Q: What does r2SCANh give for HoBi3Si6O18 (P3) (no spin) (remark: 4f levels left out)?
A: The calculated smallest valence-to-conduction band separation at the same k-point is 5.13 eV.